{"formula": "ZrSn4S4Se6", "sg": "P3m1", "case": "neutral Se vacancy (site 5 of 6), 45-atom cell", "xc": "mBEEF", "remark": "doubtful: the moment doesn't fit the electron count, so bands are partly filled on this k-mesh", "net μ_spin per cell [Bohr magnetons]": 1.759, "largest single-site spin moment (m_max) [Bohr magnetons]": 0.415}
{"formula": "Fe₂S₆Se₉Zn₁₃", "sg": "#1", "case": "two widely spaced dopants", "xc": "DFT (PBEsol)", "net μ_spin per cell [Bohr magnetons]": 8, "largest single-site spin moment (m_max) [Bohr magnetons]": 3.147}
{"formula": "InS", "sg": "#58", "case": "nickel-on-sulfur substitution (Ni_S), on 1 of 16 sublattice sites", "xc": "DFT (r2SCAN)", "substitutional energy [eV]": 2.92}
{"formula": "Ba₂O₅RbTa", "sg": "#71", "case": "(100) surface, 8.1-Å-thick slab", "xc": "hybrid DFT (HSE06)", "surface energy [J m⁻²]": 0.58}
{"formula": "AgAsCs₂", "sg": "#63", "xc": "SCAN", "direction-averaged hole mass mh (harmonic mean) [m_e]": 1.256}
{"formula": "AlCuY", "sg": "#189", "case": "neutral missing copper atom (v_Cu) (next to 3 Al and 6 Y), 27-atom host supercell, chemical potentials taken from the elemental phases", "xc": "vdW-DF2", "remark": "doubtful: it includes the strain energy of another functional's geometry", "formation energy E_f [eV]": 1.08}
{"formula": "Au₂Zn₄Zr₃", "sg": "#12", "xc": "r2SCAN+SOC", "average DOS within approximately ±0.2 eV of the Fermi level [states/eV per atom]": 0.625}
{"formula": "Ca2Hf3O8", "sg": "C2/m", "case": "(100) surface, 10.5 Å film", "xc": "DFT (LDA)", "E_vac − E_CBM [eV]": 0.93}
{"formula": "As₂RhSc₆", "sg": "#157", "xc": "AM05", "average DOS within approximately ±0.4 eV of the Fermi level [states/eV per atom]": 1.176}
{"formula": "Ga₂Po₃TeZn", "sg": "#8", "xc": "DFT (PBEsol)", "ZnGa₂Po₄–ZnGa₂Te₄ mixing energy (Fmm2 endmembers as reference) [meV atom⁻¹]": 1.041}
{"formula": "F₄IrO₂Rb₂", "sg": "#12", "case": "(110) surface, 5.2-Å-thick slab", "xc": "DFT (r2SCAN)", "net spin moment [μ_B/atom]": 0.11}
{"formula": "ordered GaAs₀.₈Sb₀.₂", "sg": "#82", "xc": "r2SCAN+D3(BJ)-ATM", "calculated bandgap energy [eV]": 0.79}